Task: estimate the rev-vdW-DF2 result for trigonal In3GaS4 (space group P3m1, #156).
Answer: volume 25.3 Å³ per atom

Q: What does MACE-MPA-0 (machine-learned potential) give for orthorhombic Ta2RuPt (space group Cmmm, #65) (remark: doubtful)?
A: The volume is 16.2 Å³ per atom.

Task: estimate the GGA-PBEsol result for tetragonal MgPd5Cu2 (space group I4/mmm, #139).
Answer: volume 14.0 Å³ per atom

Q: What does PET-OMat-S (machine-learned potential) give for orthorhombic V2MoSn (space group Ama2, #40) (under biaxial strain of +0.75% in the (010) plane)?
A: The volume is 15.8 Å³ per atom.

Task: estimate the r²SCAN result for hexagonal FeCoPt2Ni2 (space group P-6m2, #187).
Answer: volume 12.7 Å³ per atom

Q: What does SevenNet-0 (machine-learned potential) give for HfNbIr6 (space group Fm-3m)?
A: The volume is 15.3 Å³ per atom.

Q: What does GGA-PBEsol give for orthorhombic CuSbTe2 (copper antimony ditelluride) (space group Cmmm, #65)?
A: The volume is 24.4 Å³ per atom.

Q: What does r²SCAN give for V5CN4 (space group R-3m)?
A: The volume is 8.7 Å³ per atom.

Q: What does GGA-PBEsol give for tetragonal Ti5MoSi2 (space group P-4m2, #115)?
A: The volume is 14.9 Å³ per atom.

Task: estimate the DFT-LDA result for tetragonal Cu3Bi (space group I4/mmm, #139).
Answer: volume 14.8 Å³ per atom

Task: estimate the MACE-MPA-0 (machine-learned potential) result for tetragonal WRu4 (space group I4/m, #87).
Answer: volume 14.5 Å³ per atom

Task: estimate the PET-MAD-S 1.6 (machine-learned potential) result for monoclinic Mg2AgAu3Hg10 (space group Cm, #8).
Answer: volume 23.0 Å³ per atom

Q: What does DFT-LDA give for monoclinic Ba2GeS3 (space group C2/c, #15)?
A: The volume is 27.5 Å³ per atom.

Q: What does HSE give for trigonal InSiO3 (space group P-31m, #162)?
A: The volume is 13.5 Å³ per atom.

Q: What does vdW-DF-cx give for rhombohedral HfOI2 (space group R3m, #160)?
A: The volume is 23.5 Å³ per atom.

Q: What does MS1 give for tetragonal Ti2MoPd (space group P4/mmm, #123)?
A: The volume is 15.6 Å³ per atom.